corundum (aluminum(III) oxide), Vac_Al–Cl_O center by r²SCAN (remark: Cl_O–v_Al can rearrange into a lower defect) → (+/0) thermodynamic transition level above the valence band edge 0.64 eV, (0/-) thermodynamic transition level above the valence band edge 1.02 eV, (-/2-) thermodynamic transition level above the valence band edge 1.43 eV
Ge(TeO3)2 (P21/c, No. 14), C_O, site 4e at 0.29 0.15 0.99 by HSE → (4+/2+) thermodynamic transition level above the valence band edge 1.87 eV, (4+/2+) thermodynamic transition level below the conduction band edge 3.51 eV, (2+/+) thermodynamic transition level above the valence band edge 2.90 eV, (2+/+) thermodynamic transition level below the conduction band edge 2.48 eV, (-/2-) thermodynamic transition level above the valence band edge 3.21 eV, (-/2-) thermodynamic transition level below the conduction band edge 2.17 eV
BaYCuTe3 (Cmcm), Y on Cu's site by r2SCAN+rVV10 with HSE06 band edges (remark: further charges may be stable) → (2+/+) thermodynamic transition level above the valence band edge 1.04 eV, (2+/+) thermodynamic transition level below the conduction band edge 0.12 eV, (+/0) thermodynamic transition level above the valence band edge 1.13 eV, (+/0) thermodynamic transition level below the conduction band edge 0.03 eV
wurtzite aluminium nitride, C_N–C_N center by r²SCAN (remark: C_N–C_N(+4) may not be converged; C_N–C_N(+3) may not be converged) → (4+/3+) thermodynamic transition level above the valence band edge 0.27 eV
Bi2TeO6 (P21/c), Te vacancy by HSE → (2-/3-) thermodynamic transition level above the valence band edge 2.17 eV, (2-/3-) thermodynamic transition level below the conduction band edge 2.74 eV, (3-/6-) thermodynamic transition level above the valence band edge 2.93 eV, (3-/6-) thermodynamic transition level below the conduction band edge 1.99 eV
Ba3Si2As4 (C2/c, No. 15), Sn_As, site 8f at 0.25 0.2 0.29 by HSE → (3+/+) thermodynamic transition level above the valence band edge 0.17 eV, (3+/+) thermodynamic transition level below the conduction band edge 1.15 eV, (+/0) thermodynamic transition level above the valence band edge 0.53 eV, (+/0) thermodynamic transition level below the conduction band edge 0.79 eV, (0/-) thermodynamic transition level above the valence band edge 1.01 eV, (0/-) thermodynamic transition level below the conduction band edge 0.31 eV
Li3SbO4 (P2/c), Ni on Li's site, site 2e at 0 0.65 0.25 by DD-RSH-CAM → (2+/+) thermodynamic transition level above the valence band edge 0.94 eV, (2+/+) thermodynamic transition level below the conduction band edge 6.12 eV
zincblende zinc monoselenide, Vac_Zn–N_Se center by HSE (remark: the host may rearrange around N_Se–v_Zn(+1); N_Se–v_Zn can rearrange into a lower defect) → (+/2-) thermodynamic transition level above the valence band edge 0.71 eV, (+/2-) thermodynamic transition level below the conduction band edge 1.70 eV
Cd4BeS5 (I-4, No. 82), S_Cd by HSE (remark: further charges may be stable) → (3+/2+) thermodynamic transition level above the valence band edge 0.03 eV, (3+/2+) thermodynamic transition level below the conduction band edge 2.56 eV, (2+/+) thermodynamic transition level above the valence band edge 0.09 eV, (2+/+) thermodynamic transition level below the conduction band edge 2.50 eV, (+/0) thermodynamic transition level above the valence band edge 0.63 eV, (+/0) thermodynamic transition level below the conduction band edge 1.96 eV
alpha-quartz SiO2 (P3221), S on O's site next to interstitial Li by r²SCAN (remark: S_O–Li_i(+1) is lower with its parts further apart; the host may rearrange around S_O–Li_i(-1)) → (+/-) thermodynamic transition level above the valence band edge 5.28 eV
ordered Ga1.75Al0.25O3 (P-1, No. 2), O_i by r2SCAN with HSE06 band edges (remark: further charges may be stable) → (2+/+) thermodynamic transition level above the valence band edge 0.67 eV, (2+/+) thermodynamic transition level below the conduction band edge 3.71 eV, (+/0) thermodynamic transition level above the valence band edge 1.16 eV, (+/0) thermodynamic transition level below the conduction band edge 3.22 eV, (0/2-) thermodynamic transition level above the valence band edge 3.20 eV, (0/2-) thermodynamic transition level below the conduction band edge 1.18 eV
m-hafnium(IV) oxide, Mo_i by HSE (remark: further charges may be stable) → (6+/5+) thermodynamic transition level above the valence band edge 0.31 eV, (6+/5+) thermodynamic transition level below the conduction band edge 5.41 eV, (5+/4+) thermodynamic transition level above the valence band edge 1.26 eV, (5+/4+) thermodynamic transition level below the conduction band edge 4.46 eV, (4+/3+) thermodynamic transition level above the valence band edge 1.89 eV, (4+/3+) thermodynamic transition level below the conduction band edge 3.83 eV
beta-plumbous oxide (Pbcm, No. 57), Vac_O by DD-RSH-CAM (remark: further charges may be stable) → (2+/0) thermodynamic transition level above the valence band edge 2.32 eV, (2+/0) thermodynamic transition level below the conduction band edge 1.06 eV
ZrNBr (R-3m), interstitial N by r2SCAN+rVV10 with HSE06 band edges (remark: further charges may be stable) → (+/-) thermodynamic transition level above the valence band edge 1.01 eV, (+/-) thermodynamic transition level below the conduction band edge 1.35 eV, (-/3-) thermodynamic transition level above the valence band edge 2.08 eV, (-/3-) thermodynamic transition level below the conduction band edge 0.29 eV
K3Au3Sb2 (R-3m), Tb on Au's site by r2SCAN+rVV10 with HSE06 band edges (remark: 4f levels left out) → (2+/+) thermodynamic transition level above the valence band edge 0.53 eV, (2+/+) thermodynamic transition level below the conduction band edge 0.86 eV, (+/0) thermodynamic transition level above the valence band edge 1.17 eV, (+/0) thermodynamic transition level below the conduction band edge 0.22 eV
ordered ZnSe0.5S0.5 (P3m1, No. 156), H_i by DD-RSH-CAM → (+/-) thermodynamic transition level above the valence band edge 2.17 eV, (+/-) thermodynamic transition level below the conduction band edge 1.11 eV
2H-tungsten(IV) sulfide, Vac_S–Vac_S center by HSE (remark: v_S–v_S(-2) has its parts in two layers) → (-/2-) thermodynamic transition level above the valence band edge 1.44 eV, (-/2-) thermodynamic transition level below the conduction band edge 0.07 eV
beta-silver vanadium trioxide (Cm, No. 8), C_O, site 2a at 0.43 0 0.85 by r2SCAN with HSE06 band edges → (-/2-) thermodynamic transition level above the valence band edge 2.37 eV, (-/2-) thermodynamic transition level below the conduction band edge 0.48 eV
diamond cubic elemental silicon (Fd-3m, No. 227), C_i–Bi_Si center by HSE (remark: at or just beyond a band edge in HSE06) → (2+/+) thermodynamic transition level above the valence band edge 0.01 eV, (2+/+) thermodynamic transition level below the conduction band edge 1.13 eV
rocksalt lead monoselenide (Fm-3m, No. 225), Vac_Se by HSE (remark: further charges may be stable) → (2+/+) thermodynamic transition level above the valence band edge 0.72 eV, (2+/+) thermodynamic transition level below the conduction band edge 0.00 eV, (+/0) thermodynamic transition level above the valence band edge 0.72 eV, (+/0) thermodynamic transition level below the conduction band edge 0.00 eV
silver tantalate (R-3c, No. 167), Sr_Ag by HSE (remark: further charges may be stable) → (+/0) thermodynamic transition level above the valence band edge 3.37 eV, (+/0) thermodynamic transition level below the conduction band edge 0.00 eV
Bi12SnO20 (I23, No. 197), Pb_Bi by DD-RSH-CAM → (+/-) thermodynamic transition level above the valence band edge 1.51 eV, (+/-) thermodynamic transition level below the conduction band edge 2.63 eV
beta-gallium sesquioxide (C2/m, No. 12), Ga_i–N_O center by HSE (remark: N_O–Ga_i(+4) may not be converged) → (4+/2+) thermodynamic transition level above the valence band edge 0.64 eV, (4+/2+) thermodynamic transition level below the conduction band edge 3.55 eV
MgTiN2 (R-3m, No. 166), Vac_N by r2SCAN with HSE06 band edges (remark: further charges may be stable; By its imaginary polar vibration the perfect crystal would distort at 0 K, and these numbers are for the undistorted form) → (3+/2+) thermodynamic transition level above the valence band edge 0.80 eV, (3+/2+) thermodynamic transition level below the conduction band edge 0.49 eV